First-principles data

Q: What does LAK + Landauer transport give for chlorine on the Ru sublattice at the Σ3 (111)[11̄0] symmetric tilt grain boundary in RuAl with the CsCl structure (with 3.24 solute atoms per square nanometre) (remark: the same calculation in r2SCAN missed its lab check on pure metals' clean boundaries; the solute changed the boundary's structure; the functionals differ widely on the added resistance; may not be converged)?
A: The impurity-induced excess boundary resistance (resistance × area) is 0.27 fΩ m², the RA is 1.80 fΩ m², the electron reflection coefficient R (mean) is 71.5 % and the Landauer conductance divided by cross-sectional area is 0.3965 ×10¹⁵ S/m².

Task: estimate the LAK + Landauer transport result for Al at the (20-21)[1-210] symmetric tilt grain boundary in hcp Ru (substituting for Ru, 1.39 solute atoms per nm²) (remark: the same calculation in r2SCAN missed its lab check on pure metals' clean boundaries; may not be converged).
Answer: impurity-induced excess boundary resistance (resistance × area) 0.099 fΩ m², RA 0.565 fΩ m², electron reflection coefficient R (mean) 46.0 % and Landauer conductance divided by cross-sectional area 0.8133 ×10¹⁵ S/m²

Q: What does PBEsol + Landauer transport give for the bcc Mo Σ17(530)/[001] symmetric tilt GB with Ru solute atoms (substitutional solute on the Mo site, 1.15 atoms nm⁻²) (remark: the same calculation in r2SCAN missed its lab check on pure metals' clean boundaries; may not be converged)?
A: The impurity-induced excess boundary resistance (resistance × area) is -0.044 fΩ m², the RA is 0.767 fΩ m², the electron reflection coefficient R (mean) is 48.7 % and the Landauer conductance divided by cross-sectional area is 0.6346 ×10¹⁵ S/m².

Q: What does r²SCAN + Landauer transport give for H at the Σ11 (113)[1-10] symmetric tilt grain boundary in fcc Al (interstitial, 1.08 solute atoms per nm²) (remark: this method missed its lab check on pure metals' clean boundaries; may not be converged)?
A: The impurity-induced excess boundary resistance (resistance × area) is 0.012 fΩ m², the RA is 0.358 fΩ m², the electron reflection coefficient R (mean) is 34.0 % and the Landauer conductance divided by cross-sectional area is 0.9480 ×10¹⁵ S/m².